TASK gives BaSnSb2O8 (space group P-3m1) a conduction-band effective mass of 0.42 m_0. r²SCAN+SOC gives Cd4HgSe6Zn (space group P3m1) a conduction-band effective mass of 0.07 m_0. PBEsol+D3 predicts that CsLiO2Zn (space group P3m1) has a conduction-band effective mass of 0.30 m_0. PBEsol predicts that Cd3AsBr2Cl (space group Pm) has a conduction-band effective mass of 0.14 m_0. rMS-RPBEl predicts that AlAsGa4Sb4 (space group Imm2) (remark: doubtful: the gap is so narrow that the bands may be inverted) has a conduction-band effective mass of 0.02 m_0. r2SCAN predicts that ordered Sn0.75Si0.25O2 (space group P3) has a conduction-band effective mass of 0.50 m_0. PBEsol+D3(BJ) gives CaBeAsH (space group P3m1) a conduction-band effective mass of 0.66 m_0. r2SCAN gives InO3P (space group Cmc21) a conduction-band effective mass of 0.49 m_0. PBEsol gives Be4CdSe6Zn (space group P1) a conduction-band effective mass of 0.38 m_0. r²SCAN+D4 predicts that Cd5HgSe3Te3 (space group P3m1) has a conduction-band effective mass of 0.06 m_0. PBEsol predicts that Cs4NaLi3Se4 (space group I-42m) has a conduction-band effective mass of 0.37 m_0. mBEEF predicts that AsCdSe3 (space group R-3) has a conduction-band effective mass of 0.22 m_0. PBEsol gives ClFLuO6S2Sc (space group Pm) (remark: doubtful) a conduction-band effective mass of 1.82 m_0. PBEsol predicts that ordered Ga2Te1.5Se1.5 (space group P1) has a conduction-band effective mass of 0.18 m_0. PBEsol gives Al2InN5Sc2 (space group R-3m) a conduction-band effective mass of 0.40 m_0. r²SCAN+D4 predicts that ordered ZnSe0.75Te0.25 (space group I-42m) has a conduction-band effective mass of 0.12 m_0. r2SCAN gives InS4SbZn (space group Imma) a conduction-band effective mass of 0.25 m_0. PBEsol gives Rb2SSb2Se2Te (space group P1) a conduction-band effective mass of 0.41 m_0. PBEsol gives BaSSrTe (space group R3m) a conduction-band effective mass of 0.38 m_0. optB88-vdW gives AsP5 (space group Cm) (remark: doubtful) a conduction-band effective mass of 0.38 m_0. r2SCAN predicts that K2Lu4TaNbO12 (space group Cm) (remark: doubtful) has a conduction-band effective mass of 3.00 m_0. r²SCAN+SOC gives C6Si5Ti (space group P3m1) a conduction-band effective mass of 1.05 m_0. r2SCAN gives Ca2GeTe3 (space group P-3m1) a conduction-band effective mass of 0.25 m_0. HLE17 gives Co3Cs2KSe6 (space group C2/m) (remark: doubtful) a conduction-band effective mass of 0.49 m_0.